crystal	symmetry	case	experimental value	method	result
ZnGa2SnN4	Pmn2_1	-	-	DFT (r2SCAN)	mass density 6.37 g/cm³; cohesive energy 4.06 eV per atom
PdP	P6_3/mmc	-	-	DFT (r2SCAN)	mass density 7.33 g/cm³; decomposition energy ΔEd (compound minus competing phases) 234 meV atom⁻¹; cohesive energy 4.01 eV per atom; Fermi-level density of states 0.40 per eV per atom
HfCdZn4	F-43m	spin-paired calculation	-	DFT (r2SCAN)	mass density 9.42 g/cm³; cohesive energy 2.23 eV per atom; Fermi-level density of states 0.391 per eV per atom
Sr2AgCd2V3O12	I4_1/acd	-	-	DFT (r2SCAN)	mass density 5.14 g/cm³; decomposition energy ΔEd (compound minus competing phases) -7 meV atom⁻¹; cohesive energy 5.25 eV per atom
KScMo3O8	P6_3mc	-	-	r2SCAN+U	mass density 4.04 g/cm³; decomposition energy ΔEd (compound minus competing phases) 258 meV atom⁻¹
Ni3In2Sb	P6/mmm	-	-	DFT (r2SCAN)	mass density 8.57 g/cm³; cohesive energy 3.72 eV per atom; Fermi-level density of states 0.667 per eV per atom
Mg13Se7S6	P6_3	-	-	DFT (r2SCAN)	mass density 2.76 g/cm³; decomposition energy ΔEd (compound minus competing phases) 15 meV atom⁻¹; cohesive energy 3.77 eV per atom
NiNb2O6	P42/mnm	-	-	r2SCAN+U	mass density 5.55 g/cm³; decomposition energy ΔEd (compound minus competing phases) 30 meV atom⁻¹
AcMgSb2	Pbcm	-	-	optB86b-vdW	mass density 6.86 g/cm³; decomposition energy ΔEd (compound minus competing phases) -22 meV atom⁻¹; Fermi-level density of states 0.17 per eV per atom
BeH2	Ibam	-	BeH2 (amorphous): density = 0.65 g/cm³ (298 K)	DFT (r2SCAN)	mass density 0.57 g/cm³; cohesive energy 2.87 eV per atom
SnSe (tin(II) selenide)	R-3m	-	SnSe (orthorhombic distorted rock salt, Pnma): density = 6.18 g/cm³ (300 K)	rev-vdW-DF2	mass density 5.66 g/cm³; decomposition energy ΔEd (compound minus competing phases) 78 meV atom⁻¹; Fermi-level density of states 0.02 per eV per atom
Ta2Mo3	I4/mmm	-	-	DFT (r2SCAN)	mass density 13.13 g/cm³; decomposition energy ΔEd (compound minus competing phases) -4 meV atom⁻¹; cohesive energy 6.76 eV per atom; Fermi-level density of states 0.55 per eV per atom